Simulation summary

[harmonic transition-state theory on RPBE//rev-vdW-DF2] reaction Ru(Me-amd)2(CO)2* → Ru(Me-amd)2(CO)* + CO* on Ru(10-15) precovered with 5.9 CO per nm², 1.69 nm² cell, Me-amd: N,N'-dimethylacetamidinate (remark: the saddle has no imaginary mode on a rigid slab; any barrier to entering the layer is left out; may be too fast, as any rise to the separated fragments isn't counted): log10 of the probability of reaction per impinging gas molecule at 300 °C, provided the layer does not block it = -22.8